| Compound | Symmetry | Case | Theory | Remark | Result | measured |
|---|---|---|---|---|---|---|
| PbTiO2Te | I4mm | - | GGA-PBEsol | - | volume per atom 17 A^3/atom | - |
| HfWO5 | C2 | biaxially strained by +3.6% in the (100) plane | r²SCAN | - | volume per atom 13 A^3/atom | - |
| ordered Ge0.5Sn0.5Se2 | - | 2D sheet, +0.8% in-plane biaxial strain | GGA-PBE | - | E_vac − E_CBM 5.6 eV | - |
| MoSn2S6 | C2/m | biaxially strained by -1.2% in the (001) plane | LDA | doubtful: the run may have ended in a false, metastable or unconverged electronic or spin state | D(E) averaged from about 0.2 eV below to about 0.2 eV above E_F 0.498 states/eV per atom; spin polarization near the Fermi level 15.30 %; largest on-site spin moment 0.328 μ_B | - |
| ordered In0.6Ga0.4N | Cm | [010] axis strained uniaxially by +0.75% | GGA-PBEsol | - | E_strain 0.431 meV atom⁻¹; longitudinal stress in uniaxial tension (+) or compression (−) 1.398 GPa | - |
| moissanite-6H (SiC) | - | starting from the P63mc structure | HSE06 | - | theoretical smallest valence-to-conduction band gap at the same k-point 4.168 eV | SiC (3C, F-43m): smallest direct gap 5.8 eV (X5v-X1c critical point transition, assigned with band calculation, reflectivity) |
| Sr2HfRuO6 | P4/mmm | biaxially strained by -2.4% in the (100) plane | SevenNet-0 (machine-learned potential) | - | volume per atom 13 A^3/atom | - |
| CdB2ZrO6 | R-3 | +2% biaxial strain in the (0001) plane, other dimensions held | rVV10 | - | electron band mass 0.64 mₑ | - |
| LaLuO3 | R-3c | - | GGA-PBEsol | - | theoretical smallest valence-to-conduction band gap at the same k-point 3.822 eV | LaLuO3 (perovskite, Pnma): optical gap 5.6 eV |
| SnPbCd2Zn4Te8 | Pm | +1.2% biaxial strain in the (010) plane | revPBE | - | theoretical smallest valence-to-conduction band gap at the same k-point 1.369 eV | - |
| Hg3S2Te | P3m1 | - | GGA-PBE | - | volume per atom 30 A^3/atom | - |
| ordered GaTe0.5Se0.5 | R3m | biaxially strained by -1.5% in the (0001) plane | PBE+D3(BJ) | - | E_strain 3.902 meV atom⁻¹; mean biaxial stress (tension positive) -1.481 GPa | - |
| LiAsSe2 | C2/m | started as C2/m | GGA-PBEsol | - | cell parameter a 7.697 Å; b 7.680 Å; cell parameter along the c axis 5.567 Å; density 4.848 g/cc; average nearest-neighbour interatomic distance 2.493 Å; conventional-cell β 93.23 degrees | - |
| Bi2AsPO8 | C2 | - | r²SCAN | doubtful: it includes the strain energy of another functional's geometry | ΔE_f -1.7 eV atom⁻¹ | - |
| In2PAs | P-4m2 | - | GFN1-xTB (tight binding) | - | volume per atom 27 A^3/atom | - |
| Sc2InGaO6 | R3 | ordering with R3 symmetry, 54% of pairs unlike | MACE-MPA-0 (machine-learned potential) | - | volume per atom 12 A^3/atom | - |